1. Al3 As1 Sb2 (P3m1, trigonal): PET-OMat-S (machine-learned potential) bulk modulus B<sub>0</sub> 53 GPa